As2 La1 P2 Sc3 (No. 35), (2,2) superlattice | BEEF-vdW (remark: doubtful: differences from other cells or methods may come from unequal k-meshes, smearings or other settings) | near-Fermi-level density of states (DOS, window half-width ≈ 0.4 eV): 0.143 states/eV per atom
Au1 Pd1 (No. 164), (3,3) superlattice | r²SCAN-L | near-Fermi-level density of states (DOS, window half-width ≈ 0.4 eV): 0.806 states/eV per atom
Ir1 Ru2 Zr3 (No. 123) | HSE12s | near-Fermi-level density of states (DOS, window half-width ≈ 0.4 eV): 0.381 states/eV per atom
Ag2CuNi (Cmm2), 2 + 2 superlattice | r2SCAN | near-Fermi-level density of states (DOS, window half-width ≈ 0.4 eV): 0.601 states/eV per atom